Simulation summary

| compound | system | functional | remark | result |
|---|---|---|---|---|
| InGaZnO4 (amorphous, quench rate = 3 K/ps) | O atom (bonded to 1 In, 1 Ga and 1 Zn at 1.85 to 2.09 Å), defect-free, quenched sample 1 | r2SCAN meta-GGA | such values missed their lab check; a learned potential made the glass | NQCC C_Q for ¹⁷O 5.32 MHz; EFG tensor asymmetry 0.64 |
| In-Ga-Zn oxide (amorphous, 1:3:2 metal atomic ratio) | O atom (neighbours Ga at 1.83 Å (which has 4 O), Ga at 1.84 Å (4 O), Zn at 2.08 Å (5 O); 2.86 Å from the defect) at an O vacancy holding one H (charge -1; as H on metal; the missing O was bonded to 1 In and 2 Ga; nearest metals Ga at 1.8 Å, Ga at 2.0 Å, Ga at 2.8 Å, In at 3.0 Å and Zn at 3.3 Å) | r2SCAN meta-GGA | such values missed their lab check; a learned potential made the glass; metals trap two of the electrons, and in HSE06 such forms are almost never as stable as charge +1; includes a lasting rearrangement of the glass | NQCC C_Q for ¹⁷O -5.15 MHz; EFG tensor asymmetry 0.56 |
| In-Ga-Zn oxide (amorphous, 2:1:3 metal atomic ratio) | O atom (bonded to 1 In and 3 Zn at 1.99 to 2.05 Å), defect-free, quenched sample 2 | HSE06 on r2SCAN geometries | such values missed their lab check; a learned potential made the glass | NQCC C_Q for ¹⁷O -2.07 MHz |
| In-Ga-Zn oxide (amorphous, 2:2:1 metal atomic ratio) | O atom (bonded to 1 In and 2 Ga; 2.66 Å from the defect) at interstitial H (charge +1; as a hydroxyl; nearest metals Ga at 2.3 Å, Zn at 2.6 Å, Ga at 2.9 Å, In at 3.1 Å and Ga at 3.2 Å) | HSE06 on r2SCAN geometries | such values missed their lab check; a learned potential made the glass; includes a lasting rearrangement of the glass | NQCC C_Q for ¹⁷O 4.91 MHz |
| a-InGaO (In:Ga = 3:1) | O atom (bonded to 4 In at 2.10 to 2.21 Å), defect-free, quenched sample 2 | r2SCAN with semicore states | such values missed their lab check; a learned potential made the glass | NQCC C_Q for ¹⁷O 1.47 MHz |
| In-Ga-Zn oxide (amorphous, 4:1:1 metal atomic ratio) | O atom (bonded to 2 In, 1 Ga and 1 Zn at 1.98 to 2.21 Å), defect-free, quenched sample 4 | r2SCAN meta-GGA | such values missed their lab check; a learned potential made the glass | NQCC C_Q for ¹⁷O -2.54 MHz; EFG tensor asymmetry 0.24 |
| In-Ga-Zn oxide (amorphous, 3:1:2 metal atomic ratio) | O atom (bonded to 1 Ga and 2 Zn at 1.81 to 1.90 Å), defect-free, quenched sample 7 | r2SCAN with semicore states | such values missed their lab check; a learned potential made the glass | NQCC C_Q for ¹⁷O 5.26 MHz |
| In-Ga-Zn oxide (amorphous, 3:1:1 metal atomic ratio) | O atom (bonded to 3 In and 1 Ga; 2.81 Å from the defect) at an O vacancy (charge 0; the missing O was bonded to 3 In and 1 Ga; nearest metals In at 2.1 Å, In at 2.1 Å, Ga at 2.2 Å, In at 2.4 Å and In at 2.6 Å) | HSE06 on r2SCAN geometries | such values missed their lab check; a learned potential made the glass; it may ionize in a larger cell; the sign means little, as η is near 1 | NQCC C_Q for ¹⁷O -3.41 MHz |
| In-Ga-Zn oxide (amorphous, 2:1:1 metal atomic ratio) | O atom (of a hydroxyl; neighbours Ga at 1.93 Å (which has 5 O), In at 2.08 Å (6 O); H at 0.979 Å; 0.98 Å from the defect) at interstitial H (charge -1; as a hydroxyl; nearest metals Ga at 2.4 Å, In at 2.7 Å, In at 2.9 Å, Zn at 2.9 Å and In at 3.1 Å) | LAK on r2SCAN geometries | such values missed their lab check; a learned potential made the glass; the structure isn't a minimum in HSE06; it may ionize in a larger cell; metals trap two of the electrons, and in HSE06 such forms are almost never as stable as charge +1; includes a lasting rearrangement of the glass; the sign means little, as η is near 1 | NQCC C_Q for ¹⁷O -6.49 MHz; EFG tensor asymmetry 0.96 |
| a-InZnO (In:Zn = 1:3) | O atom (bonded to 4 Zn at 1.97 to 2.02 Å), defect-free, quenched sample 3 | HSE06 on r2SCAN geometries | such values missed their lab check; a learned potential made the glass | NQCC C_Q for ¹⁷O -2.26 MHz |
| amorphous In-Ga-Zn oxide (In:Ga:Zn = 1:1:2) | O atom (bonded to 2 In and 2 Zn; 3.07 Å from the defect) at an O vacancy (charge +2; the missing O was bonded to 1 In and 3 Zn; nearest metals In at 2.1 Å, Zn at 2.3 Å, Zn at 2.5 Å, Zn at 2.8 Å and Ga at 3.4 Å) | LAK on r2SCAN geometries | such values missed their lab check; a learned potential made the glass | NQCC C_Q for ¹⁷O -2.53 MHz |
| In-Ga-Zn oxide (amorphous, 5:1:3 metal atomic ratio) | O atom (bonded to 1 In, 1 Ga and 1 Zn; 3.73 Å from the defect) at interstitial H (charge -1; as a hydroxyl; nearest metals Zn at 2.4 Å, Zn at 2.5 Å, In at 2.5 Å, In at 2.9 Å and In at 3.3 Å) | r2SCAN meta-GGA | such values missed their lab check; a learned potential made the glass; it may ionize in a larger cell; metals trap two of the electrons, and in HSE06 such forms are almost never as stable as charge +1; includes a lasting rearrangement of the glass | NQCC C_Q for ¹⁷O 5.19 MHz; EFG tensor asymmetry 0.65 |